Simulation summary

When H interstitial in amorphous In-Ga-Zn-O (In:Ga:Zn = 2:3:1) (174-atom sample no. 5, Fermi level at the conduction band minimum, against ½H2) is calculated with HSE06 (relaxed in HSE06) (remark: a learned potential made the glass; not checked against measurements), the formation energy at the most stable site in charge state +1 is -1.06 eV and the formation energy E_f at the most favorable site for charge -1, with the -1 state restricted to the hydride is 0.62 eV.
When a N interstitial in α-Al2O3 (R-3c, No. 167) is calculated with r2SCAN with HSE06 band edges (remark: a lower state may be missing; such peaks were too low in GaN), the peak emission energy E_em for electron capture at charge 0 (if radiative) is 2.32 eV.
When CHCHCCHCHC* + O* -> CCHCHCCHC* + OH* on Ru (10-11) is calculated with harmonic transition-state theory on RPBE//rev-vdW-DF2, the log10(k_f/s⁻¹) at 200 °C, per site at unit coverages is -2.1, the log10(k_f/s⁻¹) at 300 °C, per site at unit coverages is 0.6, the log10(k_f/s⁻¹) at 400 °C, per site at unit coverages is 2.5 and the log10(k_rev/s⁻¹) at 300 °C, per site at unit coverages is 1.4.
We ran LDA on Ruddlesden-Popper Ba3Ti2O7 ((001) film at 0% biaxial strain, space group Fmm2) (remark: not checked against measurements) and found that its energy cost of straining the stress-free cell is 0.0 meV per formula unit and its average in-plane stress (tensile positive) is 0.0 GPa.